HSE06 predicts that Ba3ScIr2O9 [P-3m1] has a calculated smallest direct gap of 0.49 eV.
r²SCAN gives V6PdSn [Pm-3] (remark: The state that began with all its spins parallel has moments of quite other sizes, and lies 22 meV per spin above this order in r2SCAN, which is far less than in the model. So its spins don't follow the model, and none of these values can be relied on) a paramagnetic Curie–Weiss temperature of -97 K.
r2SCAN+rVV10 predicts that RbCuIrCl6 [C2] has an iridium electric field gradient (Vzz) of 3.90 ×10²¹ V/m², an iridium electric field gradient (EFG) asymmetry parameter of 0.77, an absolute value of eQV_zz/h at the iridium nucleus of 77.0 MHz and a maximum iridium nuclear quadrupole resonance (NQR) frequency of 42.2 MHz.
r2SCAN+rVV10 predicts that La3Au3Sb4 [I-43d] (at 300 K) has a 50% thermal conductivity accumulation frequency of 27 1/cm and a 90% thermal conductivity accumulation frequency of 56 1/cm.
r2SCAN shifted to the HSE06 gap predicts that LiSr3TcO6 [R-3c] has a linear absorption coefficient (direct transitions, 589 nm) of 17 per μm.
HSE06 gives a Cu(Sn) center in stannite Cu2HgSnS4 a transition level ε(−1/−2) measured from the VBM of 0.46 eV and a transition level ε(−1/−2) measured down from the CBM of 0.23 eV.
r²SCAN gives Ag4Au4In [I4/mmm] a gold electric field gradient (Vzz) of -2.24 ×10²¹ V/m², a gold electric field gradient (EFG) asymmetry parameter of 0.31, an absolute value of eQV_zz/h at the gold nucleus of 29.6 MHz and a maximum gold nuclear quadrupole resonance (NQR) frequency of 15.0 MHz.
HSE06+SOC gives Al0.4375Ga0.5625N/In0.1875Al0.8125N on GaN(0001) (remark: this method failed a lab check: barrier for holes) a valence band lineup (Al0.4375Ga0.5625N measured from In0.1875Al0.8125N) of 0.121 eV.
r²SCAN predicts that Au-197 Moessbauer spectrometry of Cu2AuIn4 [R-3m] has a ΔEQ(Au) of -2.49 mm/s, a gold electric field gradient (Vzz) of -23.5 ×10²¹ V/m² and a gold electric field gradient (EFG) asymmetry parameter of 0.01.
DD-RSH-CAM predicts that a F(O) center in Ti2O(PO4)2 [P-1] (atomic position 2i: 0.25, 1.0, 0.11) (remark: further charges may be stable) has a transition level ε(+1/0) measured down from the CBM of 2.65 eV.
r²SCAN predicts that a Vac(V)^0 center in NiV2S4 [C2/m] (vanadium chemical potential at its upper limit) (remark: ends as Ni on V's site, 4.4 Å from a vacancy of Ni) has a defect formation energy of 3.13 eV.
r²SCAN predicts that Mg3HfPt2 [Pmc2_1] has a hafnium electric field gradient (Vzz) of 10.2 ×10²¹ V/m², a hafnium electric field gradient (EFG) asymmetry parameter of 0.67, an absolute value of eQV_zz/h at the hafnium nucleus of 832 MHz and a maximum hafnium nuclear quadrupole resonance (NQR) frequency of 170 MHz.